Simulation summary

Formula & System & Theory & Remark & Result \\
\hline
α-cristobalite SiO$_{2}$(101) with a single-silanol density of 4.9 nm⁻² & band of the symmetric C-H stretch of CH3 bonded to C (mixed with the symmetric C-H stretch of CH2 bonded to two C; one mode per cell) at the reacting site after the step O-H* + Si(nPr)Cl3 → O-Si(nPr)Cl2* + HCl, 1.6 nm² supercell & PBEsol & not checked against measurements; the product may have lower forms; rough, from few k-points & infrared intensity (per cell, summed over both in-plane directions) 18 km/mol \\
amorphous InGaZnO4 of low density (5.24 g/cm³) & O atom (bonded to 2 In and 1 Ga at 1.85 to 2.15 Å), defect-free, quenched sample 5 & LAK on r2SCAN geometries & such values missed their lab check; a learned potential made the glass & quadrupole coupling C_Q of ¹⁷O 3.13 MHz \\